gaseous tris(acetylacetonato)iridium (Ir(acac)3), Ir atom (bonded to 6 O), single molecule in vacuum by PBEsol ΔSCF on r²SCAN+rVV10 geometries (remark: its lab check passed, but lacked some of these elements; its calibration, in a metal, may not carry over; less sure for a transition metal in a compound) -> Ir 4f7/2 binding energy (referenced to the vacuum level, calibrated to one measured line) 67.12 eV
(2×2)-O_fcc/Ir(111) at θ_O = 0.25, surface Ir atom (bonded to O and 9 Ir, and to N of the adsorbate; 1.1 Å below the adsorbate-free surface's top heavy atom; one of 2 alike) beside adsorbed atomic N, at a coverage of 0.98/nm² by r²SCAN ΔSCF on r²SCAN+rVV10 geometries -> Ir 4f7/2 BE (vs. EF, one-point calibration to experiment) 60.99 eV, Ir 4f7/2 CLS relative to the substrate component 0.18 eV, Ir 4f7/2 initial-state shift vs. the substrate line 0.10 eV, Ir 4f7/2 XPS shift due to final-state effects, measured from the substrate's own peak 0.08 eV